Simulation summary

| Compound | Symmetry | Case | Method | Highest stable charge [e] | Lowest stable charge [e] |
|---|---|---|---|---|---|
| monoclinic scandium aluminum nitride ScAl₇N₈ | Cm | W_Al, ordered alloy, Wyckoff position 2a, coordinated by 4 N at an average distance of 1.91 Å | r2SCAN with HSE06 band edges | 3 | -2 |